DFT results

tetragonal InBN2 in P-4m2 (at 4.5 GPa) was studied in GGA-PBEsol (remark: doubtful), where its mean clamped-ion dielectric constant equals 8.090 and its mean long-wavelength refractive index equals 2.844.